First-principles data

PBE0-D3(BJ)//ωB97X-D3(BJ) run on gas-phase dissociation HfMeF → HfF + CH3 (remark: not checked against measurements; the spin-orbit correction may lower a closed shell slightly too much) finished: bond dissociation energy at 0 K = 2.88 eV
r2SCAN-D4//ωB97X-D3(BJ) run on gas-phase dissociation C3H8 → nPr + H, parent molecule: propane (remark: not checked against measurements) finished: bond dissociation energy at 0 K = 4.06 eV
PBE0-D3(BJ)//ωB97X-D3(BJ) run on gas-phase dissociation SiMe2(CF3) → SiMe(CF3) + CH3 (remark: not checked against measurements) finished: bond dissociation energy at 0 K = 2.86 eV
PBE0-D3(BJ)//ωB97X-D3(BJ) run on vapor-phase elimination of atomic Cl from ICl2 to give ICl (remark: not checked against measurements) finished: bond dissociation energy at 0 K = 1.10 eV